{"compound": "CaNaAuGeS4", "space_group": "C2", "system": "on the lattice of CaAgAuGeS4", "method": "AM05", "calculated minimum direct energy gap [eV]": 1.300}
{"compound": "Pb3CdSeTe3", "space_group": "Cm", "system": "at 6 GPa", "method": "HSE06 hybrid DFT", "calculated minimum direct energy gap [eV]": 1.190}
{"compound": "HfZrS2Se2", "space_group": "Cm", "method": "HSE12s", "calculated minimum direct energy gap [eV]": 1.361}
{"compound": "Rb3Na3Cd6AsP5", "space_group": "P31m, #157", "method": "HSE06 hybrid DFT", "calculated minimum direct energy gap [eV]": 0.941, "hole conductivity effective mass (directional harmonic mean) [m0]": 0.159}
{"compound": "HfMo2Se8", "space_group": "P-3m1", "method": "rev-vdW-DF2", "calculated minimum direct energy gap [eV]": 0.377}
{"compound": "PtSeO4", "space_group": "Cmcm, #63", "system": "at 2.5 gigapascals", "method": "DD-RSH-CAM", "calculated minimum direct energy gap [eV]": 2.253}
{"compound": "CH3SiNO", "space_group": "Pnma", "system": "-1% biaxial strain in the (001) plane", "method": "RS-DDH", "calculated minimum direct energy gap [eV]": 9.316}
{"compound": "In4B3P7", "space_group": "Imm2, #44", "method": "HSE06 hybrid DFT", "calculated minimum direct energy gap [eV]": 1.140}
{"compound": "K2ScTlCl6", "space_group": "R3, #146", "method": "HSE06 hybrid DFT", "calculated minimum direct energy gap [eV]": 4.884}
{"compound": "Hg2Zn5S5Se2", "space_group": "R3m, #160", "system": "-0.8% isotropic strain within the (0001) plane", "method": "HSE06 hybrid DFT", "calculated minimum direct energy gap [eV]": 1.709, "strain energy per atom [meV atom⁻¹]": 1.239, "half-trace of the in-plane stress tensor (compression negative) [GPa]": -0.989}
{"compound": "C4H10N4Se2", "space_group": "P-1, #2", "system": "at 4 gigapascals", "method": "RS-DDH", "calculated minimum direct energy gap [eV]": 4.738}
{"compound": "NaBi2NbSe6", "space_group": "C2/m", "method": "HSE06 hybrid DFT", "calculated minimum direct energy gap [eV]": 0.651}
{"compound": "GaAl2B2P5", "space_group": "R3m, #160", "system": "in the GaAl2B2As5 lattice", "method": "GW (G0W0 from r²SCAN)", "calculated minimum direct energy gap [eV]": 1.623, "median energy of optical transitions [eV]": 5.540}
{"compound": "Rb2WClI2Br3", "space_group": "Fmm2, #42", "system": "+1% [100] uniaxial strain", "method": "HSE06 hybrid DFT", "remark": "doubtful", "calculated minimum direct energy gap [eV]": 0.304}
{"compound": "ZnSe", "space_group": "P42/mnm, #136", "experiment": "ZnSe (zincblende, F-43m): band gap = 2.82 eV (0 K)", "method": "DD-RSH-CAM", "calculated minimum direct energy gap [eV]": 2.939}
{"compound": "GaAl6NP6", "space_group": "Cm, #8", "method": "mTASK", "calculated minimum direct energy gap [eV]": 2.258}